{"formula": "Pt2NiMo3", "sg": "Cmmm", "case": "(131) surface plane", "xc": "r²SCAN", "adsorption energy of F by r2SCAN [eV]": -1.33}
{"formula": "Al3Ru2", "sg": "I4/mmm", "case": "(001) surface plane, slab: large", "xc": "r²SCAN", "adsorption energy of F by r2SCAN [eV]": -1.94}